| Formula | Symmetry | Case | Functional | Remark | Result | lab value |
|---|---|---|---|---|---|---|
| trigonal Pd2AuSn2 intermetallic | P3m1, No. 156 | Al incorporated on the Sn sublattice (AlSn) (6-fold site), on 1 of 12 sublattice sites | PET-OMAD-S (machine-learned potential) | - | substitution energy E_sub -0.65 eV | - |
| GaF3 | R-3c | V substituting for Ga, 1 in 8 | LDA | doubtful: it includes the strain energy of another functional's geometry | substitution energy E_sub -0.68 eV | - |
| monoclinic ordered HfSn0.5Ge0.5O4 | Pm, No. 6 | - | LDA | - | ρ_calc 8.668 g cm⁻³; mean nearest-neighbour distance 1.944 Å; unit cell dimension a 5.836 Å; b 3.452 Å; cell length c 6.985 Å; ∠(a, c) of the conventional cell 113.0 degrees | - |
| rhombohedral Na3AuS2 (sodium gold sulfide) | R-3c, No. 167 | neutral H interstitial (H_i), 24-atom supercell, referenced to the pure elements | GGA-PBE | doubtful: it includes the strain energy of another functional's geometry | E_form 1.62 eV | - |
| cubic Cu2O (cuprous oxide) | Pn-3m, No. 224 | Co incorporated on the Cu sublattice (CoCu), on 1 of 16 sublattice sites | AM05 | doubtful: it includes the strain energy of another functional's geometry | substitution energy E_sub 0.98 eV | - |
| delta-titanium hydride | - | neutral N interstitial (N_i), simulation box of 48 atoms | LDA | - | DOS within ~0.4 eV of EF 0.444 states/eV per atom | - |
| orthorhombic ordered Ta0.2Nb0.8N | Amm2, No. 38 | Cl incorporated on the N sublattice (ClN) (site 5 of 5), 10% Cl-doped | vdW-DF-cx | - | DOS within ~0.4 eV of EF 0.228 states/eV per atom | - |
| SrSnP (strontium tin phosphide) | - | (100) slab, film thickness ~9 Å, plane indexed on the ordered lattice, Al replacing the outermost Sn atoms | GGA-PBEsol | - | mean nearest-neighbour distance 2.556 Å; height difference Δz between the highest and lowest atoms 6.245 Å; shortest interatomic distance between a substituted site and the remainder of the film 2.228 Å | - |
| In2AlGaO6 | R3 | - | PBEsol+D3(BJ) | - | theoretical energy gap 2.14 eV | - |
| rhombohedral ScFeO3 (scandium iron oxide) | R32, No. 155 | - | MACE-MPA-0 (machine-learned potential) | not the ground state | elastic modulus C44 66.63 GPa; max. Γ phonon freq. (computed cell) 596.0 cm-1; ν_VRH 0.325; polycrystalline longitudinal elastic wave velocity vl 7.797 km s⁻¹; isotropic aggregate VS 3.968 km s⁻¹; Debye temperature derived from elastic moduli 588.3 K | - |
| Li2Zn2PAs | R3m | Si substituting for P, under +1.2% of biaxial strain in the (0001) plane ({111} on the underlying cubic axes), 1 in 4 | PBE+D3 | doubtful: it includes the strain energy of another functional's geometry | substitution energy E_sub 0.85 eV | - |
| anatase-type tin dioxide | - | N incorporated on the O sublattice (NO), on 1 of 20 sublattice sites | PBE+D3(BJ) | - | total spin magnetic moment of the cell 0.999 μ_B; largest on-site spin moment 0.584 μ_B | - |
| hedenbergite (CaFeSi2O6) | - | N incorporated on the O sublattice (NO) (site 1 of 3), 4.17% N-doped | GGA-PBEsol | - | unit cell dimension a 9.921 Å; b 8.832 Å; cell length c 5.213 Å; average distance from the dopant site to its nearest neighbor 1.652 Å; change in cell volume per atom 0.092 % | - |
| rhombohedral ordered ScGa0.5Al0.5O3 | R3, No. 146 | neutral Al on the Sc site (AlSc) (site 2 of 2), simulation box of 40 atoms | GGA-PBEsol | - | average outward breathing displacement of the defect's nearest neighbours -0.118 Å; maximum host-atom displacement 0.151 Å | - |
| trigonal Cd2 Mg1 Se1 Te2 (11-20) surface | P3m1, No. 156 | 4.5 Å thin film | r²SCAN | - | ionization energy 5.93 eV | - |
| GeSiN2O | P21 | B substituting for Si, 1 in 6 | GGA-PBEsol | - | total spin magnetic moment of the cell 1 μ_B; largest on-site spin moment 0.218 μ_B | - |
| vacancy-ordered double perovskite cesium hexachloroplumbate(IV) | Fm-3m, No. 225 | - | GGA-PBE | - | unit cell dimension a 10.83 Å; ρ_calc 3.587 g cm⁻³; mean nearest-neighbour distance 2.853 Å; closest atom–atom distance 2.574 Å | a = 10.44 Å (K2PtCl6 type (J1_1)) |
| NiBi2 | C2/m | (001) surface, 21.8 Å film | LDA | - | DOS within ~0.2 eV of EF 0.530 states/eV per atom | - |
| orthorhombic ordered PtGe0.5Si0.5 (100) surface | Pmma, No. 51 | 4.9 Å thin film | GGA-PBEsol | - | WF 5.01 eV | - |
| orthorhombic Pd1 S1 Se1 | Pca2_1, No. 29 | - | GGA-PBEsol | doubtful: it relaxed to a cell whose proportions differ from the given one's by over 8% | volume per atom 20.0 Å3/atom | - |
| orthorhombic C1 Hf1 N2 Zr2 (010) surface | Imm2, No. 44 | 4.6 Å thin film | GGA-PBEsol | - | DOS within ~0.2 eV of EF 0.468 states/eV per atom | - |
| As1 I1 Ir1 | - | two-dimensional crystal | GGA-PBE | doubtful | DOS within ~0.4 eV of EF 0.667 states/eV per atom | - |
| Pd5Pt3Ge4Si4 | Pm | - | GGA-PBEsol | - | ρ_calc 10.29 g cm⁻³; mean nearest-neighbour distance 2.446 Å; ∠(a, c) of the conventional cell 90.05 degrees; average distance between Pt and its 10 nearest neighbours 2.685 Å; average distance between Pd and its 10 nearest neighbours 2.696 Å | - |
| monoclinic ordered MgS0.25Se0.25Te0.5 | Pm, No. 6 | Bi incorporated on the Se sublattice (BiSe), on 1 of 4 sublattice sites | GGA-PBE | - | unit cell dimension a 7.637 Å; b 4.402 Å; cell length c 7.630 Å; mean distance between the dopant and its 4 nearest neighbours 2.885 Å; change in cell volume per atom 1.973 % | - |